Computed values

oxygen interstitial (O_i) in the vicinity of the monolayer MoS2/a-Al2O3 interface, 0.4 Å into the monolayer MoS2 from interface 1, bonded to 1 S at charge 0, bonded to 2 Al + 1 H at charge -2 by HISS (remark: one site in one model; a metastable level in HSE06; the defect moves or rebonds away from this site; its depth differs with its charge; the same calculation in HSE06 missed its lab check) -> (-1/-2) charge transition level above the VBM of monolayer MoS2 1.37 eV
S_O near the a-HfO2/monolayer MoS2 interface, site in the amorphous HfO2 film, 0.9 Å off interface 2, CN = 3 (Hf) by HISS (remark: one site in one model; a metastable level in HSE06; includes a wider rearrangement of the stack; the same calculation in HSE06 missed its lab check) -> (+1/0) charge transition level above the VBM of monolayer MoS2 0.99 eV